| crystal | system | method | remark | result |
|---|---|---|---|---|
| cyclo[CCHCHCHCHCH]_ad + O_ad → cyclo[CCCHCHCHCH]_ad + OH_ad on the (100) surface of Rh | - | harmonic transition-state theory on optB88-vdW//rev-vdW-DF2 | the same calculation in rev-vdW-DF2 missed its lab check on barriers | log10 of the forward rate constant in s⁻¹ (200 °C, per site at unit coverages) 3.9; log10 of the forward rate constant in s⁻¹ (300 °C, per site at unit coverages) 5.4; log10 of the forward rate constant in s⁻¹ (400 °C, per site at unit coverages) 6.5; log10 of the backward rate constant in s⁻¹ (300 °C, per site at unit coverages) 4.3 |
| CHCCH* dissociation into CHC* and CH* on Ir(100) | - | harmonic transition-state theory on optB88-vdW//rev-vdW-DF2 | the same calculation in rev-vdW-DF2 missed its lab check on barriers | log10 of the forward rate constant in s⁻¹ (200 °C) 2.3; log10 of the forward rate constant in s⁻¹ (300 °C) 4.2; log10 of the forward rate constant in s⁻¹ (400 °C) 5.5; log10 of the backward rate constant in s⁻¹ (300 °C, per site at unit coverages) -2.8 |
| Si3H8* + Br* → SiH3SiH2SiH2* + HBr* on Si-terminated tetragonal MoSi2(112) at a precoverage of 6.5 Br/nm² | cell cross-section 1.24 nm^2 | harmonic transition-state theory on r²SCAN+rVV10//rev-vdW-DF2 | the same calculation in rev-vdW-DF2 missed its lab check on clean surfaces' barriers; the surface itself rearranges; the layer has a lower arrangement that the search missed; the barrier may be too high, as the path starts above the reactants' lowest state; the layer rearranges into a higher form than its reference, and a lower one may exist | log10 of the forward rate constant in s⁻¹ (200 °C, per site at unit coverages) -12.0; log10 of the forward rate constant in s⁻¹ (300 °C, per site at unit coverages) -7.9; log10 of the forward rate constant in s⁻¹ (400 °C, per site at unit coverages) -4.9 |
| the reaction Al(CH3)2Cl* → Al(CH3)2* + Cl* on Al-terminated θ-CuAl2(001) precovered with 6.8 I per nm² | 1.46 nm² cell | harmonic transition-state theory on r²SCAN+rVV10//rev-vdW-DF2 | the same calculation in rev-vdW-DF2 missed its lab check on clean surfaces' barriers; the saddle has no imaginary mode on a rigid slab; the surface itself rearranges; may be too fast, as any rise to the separated fragments isn't counted | log10 of the forward rate constant in s⁻¹ (200 °C) 2.7; log10 of the forward rate constant in s⁻¹ (300 °C) 4.2; log10 of the forward rate constant in s⁻¹ (400 °C) 5.3 |
| hfac* + H2O2* → Hhfac* + OOH* on Cu(111) | Hhfac: hexafluoroacetylacetone (enol), hfac: hexafluoroacetylacetonate | harmonic transition-state theory on optB88-vdW//rev-vdW-DF2 | the same calculation in rev-vdW-DF2 missed its lab check on barriers; a lower minimum lies just before the saddle | log10 of the forward rate constant in s⁻¹ (200 °C, per site at unit coverages) 11.5; log10 of the forward rate constant in s⁻¹ (300 °C, per site at unit coverages) 11.3; log10 of the forward rate constant in s⁻¹ (400 °C, per site at unit coverages) 11.2 |
| tmeda(ads) → CH3N(CH2)CH2CH2N(CH3)CH3(ads) + H(ads) on the Co/Si-terminated CoSi2(110) surface | tmeda: tetramethylethylenediamine | harmonic transition-state theory on r²SCAN+rVV10//rev-vdW-DF2 | the same calculation in rev-vdW-DF2 missed its lab check on barriers | log10 of the forward rate constant in s⁻¹ (200 °C) 4.7; log10 of the forward rate constant in s⁻¹ (300 °C) 6.3; log10 of the forward rate constant in s⁻¹ (400 °C) 7.4; log10 of the backward rate constant in s⁻¹ (300 °C, per site at unit coverages) 4.0; log10 of the reaction probability per collision from the gas (300 °C) -0.1 |
| loss of the acetylacetonate ligand from Al(acac)(CH3)* giving Al(CH3)* + acac* on Al-terminated NiAl(100) | acac: acetylacetonate | harmonic transition-state theory on r²SCAN+rVV10//rev-vdW-DF2 | the same calculation in rev-vdW-DF2 missed its lab check on barriers | log10 of the forward rate constant in s⁻¹ (200 °C) 1.4; log10 of the forward rate constant in s⁻¹ (300 °C) 3.6; log10 of the forward rate constant in s⁻¹ (400 °C) 5.2; log10 of the backward rate constant in s⁻¹ (300 °C, per site at unit coverages) 5.1 |
| Mo(acac)3* -> Mo(CH3C(O)CC(CH3)O)(acac)2* + H* on Mo(110), CH3 precoverage 4.6 per nm² | 1.75 nm² cell, acac: acetylacetonate | harmonic transition-state theory on rev-vdW-DF2 | this method missed its lab check on clean surfaces' barriers; may be too fast, as any rise to the separated fragments isn't counted | log10 of the forward rate constant in s⁻¹ (200 °C) 8.0; log10 of the forward rate constant in s⁻¹ (300 °C) 9.0; log10 of the forward rate constant in s⁻¹ (400 °C) 9.6 |
| reaction CH3OH* + Cl* → CH3O* + HCl* on Ru(0001) precovered with 5.9 Cl per nm² | cell cross-section 1.02 nm^2 | harmonic transition-state theory on rev-vdW-DF2 | this method missed its lab check on clean surfaces' barriers; the saddle has no imaginary mode on a rigid slab; the barrier may be too low, as DFT didn't follow the whole path; DFT didn't follow the whole path; the saddle is mainly another motion than the bond's breaking | log10 of the forward rate constant in s⁻¹ (200 °C, per site at unit coverages) -4.1; log10 of the forward rate constant in s⁻¹ (300 °C, per site at unit coverages) -1.2; log10 of the forward rate constant in s⁻¹ (400 °C, per site at unit coverages) 0.8; log10 of the backward rate constant in s⁻¹ (300 °C, per site at unit coverages) 6.9 |
| the reaction IrF6* → IrF5* + F* on Al/Ir-terminated IrAl(110) precovered with 15.6 Ir per nm² | 1.02 nm² cell | harmonic transition-state theory on r²SCAN+rVV10//rev-vdW-DF2 | the same calculation in rev-vdW-DF2 missed its lab check on clean surfaces' barriers; DFT didn't follow the whole path; may be too fast, as any rise to the separated fragments isn't counted | log10 of the forward rate constant in s⁻¹ (200 °C) 8.3; log10 of the forward rate constant in s⁻¹ (300 °C) 9.0; log10 of the forward rate constant in s⁻¹ (400 °C) 9.5; log10 of the reaction probability per collision from the gas (300 °C) 0.0 |
| the reaction Pt(CH3)3(Cp)* + O* → Pt(CH2)(CH3)2(Cp)* + OH* on Pt(111) | - | harmonic transition-state theory on r²SCAN+rVV10//rev-vdW-DF2 | the same calculation in rev-vdW-DF2 missed its lab check on barriers | log10 of the forward rate constant in s⁻¹ (200 °C, per site at unit coverages) -2.8; log10 of the forward rate constant in s⁻¹ (300 °C, per site at unit coverages) -0.2; log10 of the forward rate constant in s⁻¹ (400 °C, per site at unit coverages) 1.7 |
| reaction Al(C2H5)2(Cp)* → Al(C2H5)2* + (Cp)* on Al-terminated RuAl(100) | - | harmonic transition-state theory on r²SCAN+rVV10//rev-vdW-DF2 | the same calculation in rev-vdW-DF2 missed its lab check on barriers; an adsorbate's ring lies on the surface, and has nearly left its metal | log10 of the forward rate constant in s⁻¹ (200 °C) 9.4; log10 of the forward rate constant in s⁻¹ (300 °C) 10.1; log10 of the forward rate constant in s⁻¹ (400 °C) 10.6 |
| reaction Ru(acac)2(CO)2* → Ru(acac)(CO)2* + acac* on Ru/Si-terminated CsCl-type RuSi(110) | acac: acetylacetonate | harmonic transition-state theory on rev-vdW-DF2 | this method missed its lab check on barriers; DFT didn't follow the whole path | log10 of the forward rate constant in s⁻¹ (400 °C) 7.7 |
| cyclo[CH(SiH)CHCHCHCH]* + * → cyclo[CH(Si)CHCHCHCH]* + H* on Si/Ti-terminated TiSi2(131) in the C54 structure, Miller indices referred to axes with a < b < c | - | harmonic transition-state theory on r²SCAN+rVV10//rev-vdW-DF2 | the same calculation in rev-vdW-DF2 missed its lab check on barriers | log10 of the forward rate constant in s⁻¹ (200 °C) 9.7; log10 of the forward rate constant in s⁻¹ (300 °C) 10.3; log10 of the forward rate constant in s⁻¹ (400 °C) 10.8; log10 of the backward rate constant in s⁻¹ (300 °C, per site at unit coverages) 10.3 |
| H loss from Si3H8* to give SiH3SiHSiH3* and H* on the Si-terminated (10-12) facet of NbSi2 already carrying 6.5 Br adatoms per nm² | cell cross-section 1.53 nm^2 | harmonic transition-state theory on r²SCAN+rVV10//rev-vdW-DF2 | the same calculation in rev-vdW-DF2 missed its lab check on clean surfaces' barriers; the surface itself rearranges; an adsorbed state may be short-lived; the layer rearranges into a higher form than its reference, and a lower one may exist; the barrier may be far too high, as the top wasn't joined to the reactant; getting through the layer probably has a higher barrier; no saddle, as the path falls straight to the products | log10 of the forward rate constant in s⁻¹ (200 °C) -0.8; log10 of the forward rate constant in s⁻¹ (300 °C) 1.2; log10 of the forward rate constant in s⁻¹ (400 °C) 2.5 |
| reaction ScCp3* → Sc(cyclo[CCHCHCHCH])Cp2* + H* on Al/Sc-terminated Al3Sc(111) precovered with 15.3 Al per nm² | cell cross-section 2.03 nm^2 | harmonic transition-state theory on optB88-vdW//rev-vdW-DF2 | the same calculation in rev-vdW-DF2 missed its lab check on clean surfaces' barriers; the surface itself rearranges; the barrier may be too high, as the path starts above the reactants' lowest state; a lower path, on which other bonds change too, may exist; the barrier may be too low, as DFT didn't follow the whole path; may be too fast, as any rise to the separated fragments isn't counted | log10 of the forward rate constant in s⁻¹ (200 °C) 3.2; log10 of the forward rate constant in s⁻¹ (300 °C) 4.8; log10 of the forward rate constant in s⁻¹ (400 °C) 6.0 |